Calculated properties

Formula & Space group & System & Theory & Remark & Result & measured \\
\hline
Ag1 As2 Pt1 Sr2 & P-6m2, No. 187 & - & DFT (PBEsol) & - & density of states N(E) averaged over approximately EF ± 0.2 eV 0.345 states/eV per atom; arithmetic mean of the Voigt and Reuss shear moduli 33.32 GPa; aggregate Young's modulus Y (VRH) 86.03 GPa; elastic stiffness constant C11 148.2 GPa; elastic stiffness constant C12 80.11 GPa; elastic stiffness constant C13 31.83 GPa & - \\
I2 O1 Sr2 & Ibam, No. 72 & - & DFT (PBE) & - & electron band mass 0.30 mₑ & - \\
Ge3 Sn1 & P-6m2, No. 187 & In on the Sn site, 25% In substitution & r2SCAN meta-GGA & - & unit-cell edge length a 4.143 Å; c-axis lattice parameter 13.84 Å; average of the 4 shortest interatomic distances from the doping site 2.678 Å; relative change in volume per atom -0.370 % & - \\
C1 Ge1 Si2 & P3m1, No. 156 & Ga on the Si site (next to 1 Ge and 3 Si), 25% Ga substitution & DFT (PBE) & doubtful & average of the 4 shortest interatomic distances from the doping site 2.404 Å; relative change in volume per atom -0.015 % & - \\
Ca4 Se1 Te3 & Pm-3m, No. 221 & neutral Te on the Ca site (next to 6 Te), 32-atom supercell, referenced to the pure elements & SevenNet-0 (machine-learned potential) & - & defect formation energy 3.9 eV & - \\
Ga4P2AsSb & R3m & neutral Ga vacancy (next to 3 P and 1 Sb), 32-atom cell & DFT (PBE) & - & average outward movement of the atoms coordinating the defect site -0.181 Å; largest host-atom relaxation distance 0.492 Å & - \\
Li1 O2 Sc1 & P4_12_12, No. 92 & - & r2SCAN meta-GGA & - & unit-cell edge length a 5.595 Å; c-axis lattice parameter 6.588 Å; D_calc 2.702 g/cm³; mean nearest-neighbour distance 1.962 Å; separation of the closest pair of atoms 1.954 Å & - \\
MoNbN2 & P-6m2 & neutral Nb vacancy, 36-atom cell, from the pure elements & PET-OMat-S (machine-learned potential) & - & defect formation energy -0.3 eV & - \\
Br3 Cs2 I3 Mg2 & Pm, No. 6 & Te on the I site (site 1 of 3), 16.7% Te substitution & HSE06 hybrid DFT & doubtful & net spin magnetization integrated over the cell 0.000 μB; maximum local spin moment 0.000 μB & - \\
NiAu & P4/mmm & - & DFT (PBE) & - & magnetic moment 0.2 Bohr magnetons per atom & - \\
Bi1 Sb1 Se2 Te1 & P2/m, No. 10 & two-dimensional (2D) nanosheet, 2 layers thick & DFT-LDA & - & directionally averaged hole effective mass (harmonic mean) 0.259 mₑ & - \\
Mo1 Se1 Te1 & P6_3mc, No. 186 & two-dimensional (2D) nanosheet, 1 ML & HSE06@PBE & doubtful & CBM depth below vacuum 3.1 eV & - \\
Ge1 O8 Si1 Sn2(010) surface & Cmm2, No. 35 & film thickness 9.6 Å & HSE06@PBE & - & ionization potential 8.5 eV & - \\
NaLiTaNbO6 & R3 & neutral O vacancy (3-fold site), 40-atom cell, from the pure elements & DFT-LDA & doubtful: it includes the strain energy of another functional's geometry & defect formation energy 6.9 eV & - \\
Ge-IV(110) surface & - & H-terminated 7.4 Å slab & PW91 & - & ionization potential 4.5 eV & - \\
Al1 In1 N2 & Cm, No. 8 & - & r2SCAN meta-GGA & doubtful & directionally averaged hole effective mass (harmonic mean) 0.576 mₑ & - \\
D022 TiAl3 & I4/mmm & Nb substituting for Ti, 1 in 9 & DFT (PBEsol) & - & substitution energy E_sub -0.1 eV & - \\
Zr2V2S3Se5 & - & sheet & r2SCAN meta-GGA & - & calculated band-gap energy 0.0 eV & - \\
thortveitite (Sc2Si2O7) & - & Sn on the Sc site, 1/10 substitution & HSE06 hybrid DFT & - & calculated largest gap near EF 2.927 eV; calculated E_LUMO − E_HOMO 1.373 eV; net spin magnetization integrated over the cell 1 μB; maximum local spin moment 0.194 μB & - \\
C3 Si5 & P1, No. 1 & neutral Si monovacancy (next to 4 C), 32-atom host supercell, C-rich regime & MACE-MPA-0 (machine-learned potential) & - & defect formation energy 3.4 eV & - \\
Ba1 S1 Se1(010) surface & Cc, No. 9 & film thickness 7.4 Å & HSE06@PBE & - & ionization potential 4.4 eV & - \\
Co1 Ni3(0001) surface & P6_3/mmc, No. 194 & film thickness 4.0 Å & MEAM (force field) & - & γ_surf 1.6 J m⁻² & - \\
V2 Zr1 & I4_1/amd, No. 141 & Ti on the Zr site, doped at 1 in 8, biaxially strained by -1.2% in the (001) plane & DFT-LDA & doubtful: it includes the strain energy of another functional's geometry & substitution energy E_sub 0.2 eV & - \\
Ge3 Si3 Sn2 & Pm, No. 6 & neutral Sn on the Si site (next to 1 Ge and 3 Sn), periodic cell with 32 atoms & r2SCAN meta-GGA & - & average outward movement of the atoms coordinating the defect site 0.169 Å; largest host-atom relaxation distance 0.171 Å & - \\
InAlGa4N6 & Cm & - & optB86b-vdW & doubtful: it includes the strain energy of another functional's geometry & energy of mixing ΔE_mix (reference states: InGa5N6 and InAl5N6, both in space group Cm) 7.668 meV atom⁻¹ & - \\
Al1 Ga4 P5 & Imm2, No. 44 & - & DFT (PBEsol) & - & formation enthalpy -0.4 eV/atom & - \\
Mg2 Pd1 Zn1(110) surface & Fm-3m, No. 225 & film thickness 11.4 Å & DFT (PBE) & - & mean nearest-neighbour distance 2.743 Å; slab thickness between the outermost nuclei 9.370 Å; separation of the closest pair of atoms 2.647 Å & - \\
Al1 As1 Ga1 P1 & Cm, No. 8 & - & r2SCANh & - & calculated band-gap energy 2.1 eV & - \\
Co2 Ni1 Si6(100) surface & I4/mmm, No. 139 & film thickness 5.6 Å & DFT (PBEsol) & - & γ_surf 1.9 J m⁻² & - \\
Al1 Cu2 In1 O4(010) surface & C2/m, No. 12 & film thickness 7.7 Å & HSE06 hybrid DFT & - & calculated minimum direct band gap 1.288 eV & - \\
Mn1 O4 V1(100) surface & Pmn2_1, No. 31 & film thickness 7.2 Å & DFT (PBE) & - & magnetic moment 0.7 Bohr magnetons per atom & - \\
wurtzite BP & - & - & MS2 & - & calculated largest gap near EF 1.507 eV; calculated E_LUMO − E_HOMO 1.507 eV & BP (adamantine, F-43m): band gap 2.0 eV (300 K) \\